Calculated properties

unmodified aluminum (111), ordered monolayer of the phosphonic acid C11H26NO3P (R-PO(OH)2 → RPO3H* + ½ H2, R = 11-aminoundecyl), 4.15 molecules per nm², 2 per cell by r²SCAN+rVV10 on rev-vdW-DF2 geometries (remark: not checked against measurements) → work function of the uncoated surface 4.15 eV
bare Ir(111), ordered monolayer of the phosphonic acid C6H2F5O3P (R-PO(OH)2 → RPO3H* + ½ H2, R = pentafluorophenyl), 3.93 molecules per nm², 2 per cell by optB88-vdW on rev-vdW-DF2 geometries (remark: not checked against measurements; noisy by about 0.05 eV) → work function of the uncoated surface 5.77 eV
unmodified titanium (0001), ordered monolayer of the phosphonic acid C4H11O3P (R-PO(OH)2 → RPO3H* + ½ H2, R = butyl), 3.85 molecules per nm², 2 per cell by optB88-vdW on rev-vdW-DF2 geometries (remark: not checked against measurements; r2SCAN+rVV10's magnetism here may be an artefact; noisy by about 0.05 eV) → work function of the uncoated surface 4.58 eV